| compound | space group | case | method | remark | closest potassium–carbon distance, charge state +1 [angstrom] | closest potassium–carbon distance, charge state -1 [angstrom] | closest potassium–carbon distance, charge state -2 [angstrom] |
|---|---|---|---|---|---|---|---|
| B4C | Cm | interstitial K | HSE06 | this charge state isn't settled | 2.21 | 2.24 | 2.23 |